Calculated properties

Zn at the Σ7(321)[-111] symmetric tilt GB in bcc Mo (replacing Mo, 2.69 solute atoms per nm²) was studied in r²SCAN, where its closest Zn-Mo approach equals 2.52 Å, its Bader charge of the Zn solute equals -0.38 e and its GB expansion along the plane normal, referenced to the clean GB equals -0.11 Å. A Ga atom (bonded to 4 O; 3.60 Å from the defect) at an O vacancy holding one H (charge +1; as H on metal; the missing O was bonded to 1 In and 2 Ga; nearest metals Ga at 1.7 Å, In at 2.0 Å, Ga at 2.6 Å, Ga at 3.3 Å and In at 3.4 Å) in amorphous In-Ga oxide (In:Ga = 1:2) was studied in HSE06 on r2SCAN geometries (remark: such values missed their lab check; a learned potential made the glass), where its ⁷¹Ga QCC (C_Q) equals -11.5 MHz. A Zn atom (with a share of the trapped electrons; neighbours O at 2.04, 2.07 and 2.11 Å; nearest metal Zn at 2.67 Å; 1.57 Å from the defect) at an O vacancy with one H 3.4 Å away (charge -1; as H on metal; the missing O was bonded to 1 Ga and 2 Zn; the metals nearest to the vacant site are Zn at 1.6 Å, Zn at 1.7 Å, Zn at 2.1 Å, Zn at 2.2 Å and Zn at 3.3 Å) in amorphous multicomponent oxide with In, Ga and Zn cations in a mole ratio of 1:1:4 was studied in r²SCAN (remark: such values missed their lab check; a learned potential made the glass; it may ionize in a larger cell; metals trap two of the electrons, and in HSE06 such forms are almost never as stable as charge +1; includes a lasting rearrangement of the glass), where its C_Q (e²qQ/h) of ⁶⁷Zn equals -11.5 MHz and its electric field gradient asymmetry parameter equals 0.81. La on Zr's site in monoclinic ZrO2 [P21/c] (net spin 1 μB at charge 0 and 0 μB at charge -1) was studied in DD-r2SCAN (remark: the same atoms are lower as another defect; such barriers missed their lab check, and real ones can be far lower), where its classical electron-capture energy barrier from the crossing of the configuration-coordinate curves, initial charge 0 equals 1.32 eV. A Ga atom (bonded to 3 O at 1.85 to 1.94 Å and 2 Zn at 2.74 to 2.79 Å; 1.6 Å from the defect's centre; 2.8 Å into the amorphous InGaZnO4 from the interface) at an O vacancy (charge 0; 2.2 Å into the amorphous InGaZnO4 from the interface) in a stack of amorphous InGaZnO4 capped with amorphous SiO2 was studied in PBEsol ΔSCF on HSE06 geometries (remark: atoms' shifts narrowly missed their lab check; one small model of the interface), where its Ga 2p binding energy shift with respect to the same atom without the defect equals 0.04 eV, its Ga 2p initial-state shift referenced to the same atom without the defect equals 0.61 eV and its Ga 2p ΔBE, final-state part (with defect minus without, same atom) equals -0.57 eV. Ni_i in amorphous Ga2O3 (q = +2 e, averaged over the simulation cells) was studied in r²SCAN (remark: not checked against measurements; a learned potential made the glass), where its ΔE‡ for 10 Å migration from the lowest-energy site equals 2.59 eV. Within r²SCAN, NiGe [Pnma] (MnP-type, b < a < c, uniaxial tension along [010], all other stress components relaxed) is found to have an ε_trans (⊥ load, ⊥ [100]) at ε_axial = +11.2% of -2.8 %, an ε_trans (⊥ load, ⊥ [100]) at ε_axial = +11.9% of -3.0 %, an ε_trans (⊥ load, ⊥ [100]) at ε_axial = +12.2% of -2.2 % and an ε_trans (⊥ load, ⊥ [100]) at ε_axial = +12.5% of 3.5 %. CH3C(CH)O(ads) → CH3CCH(ads) + O(ads) on the Ir(100) surface was studied in r2SCAN+rVV10//rev-vdW-DF2 (remark: not checked against measurements), where its reaction energy relative to isolated adsorbed species, without coadsorbate interactions equals -0.31 eV. Substitutional W on the Hf site complexed with substitutional Zr on the Hf site in monoclinic HfO2 [P2_1/c] (charge +2, atom: O with 1 W at 1.87 Å, 1 Hf at 2.20 Å and 1 Zr at 2.28 Å, 1.9 Å from the defect) was studied in r²SCAN, where its ground-state partial charge on oxygen from Bader analysis equals -1.15 e and its shift in the QTAIM atomic charge of O from its value in the defect-free crystal equals 0.14 e. perovskite SrHfO3 with 1 Bi for Sr and 1 Li for Sr in 8 formula units (lowest arrangement found, stress-free, space group Pm) was studied in r2SCAN+rVV10 (remark: not checked against measurements), where its avg. bond distance for Hf equals 2.078 Å, its minimum bond length around Hf equals 2.022 Å, its CN_eff(Hf) equals 5.9, its maximum displacement of hafnium atoms from their ideal sites equals 0.10 Å and its maximum displacement of oxygen atoms from their ideal sites equals 0.50 Å. Within r²SCAN, substitutional Ca on the Ga site complexed with substitutional Si on the Ga site in alpha-GaN (charge 0, C1 symmetry, local vibrational mode: the 3rd highest of 9, mainly a stretch of N-Si) (remark: may lie within the host's longitudinal optical band) is found to have a harmonic frequency of 767 cm⁻¹, a wavenumber ν̃ in the harmonic approximation (Si-30 replacing Si-28 on the defect's Si site) of 764 cm⁻¹ and a harmonic LVM frequency for ¹⁵N instead of ¹⁴N at one nitrogen located 1.79 Å from the defect silicon of 756 cm⁻¹. Within r2SCAN+rVV10, a bilayer of GaSe-type GaInS2 (S-Ga-In-S from the bottom) on ZrS2 midway between AbC AbbA and AbC BccB stacking (stacking order: bottom → top, anions: uppercase, in-plane lattices: strained to match) (remark: not checked against measurements) is found to have an energy relative to AbC AbbA stacking of 20.43 meV per unit cell, a perpendicular distance between facing atomic planes of neighbouring layers of 3.198 Å and a Δφ (electrostatic potential in vacuum, above minus below) of -377.0 mV.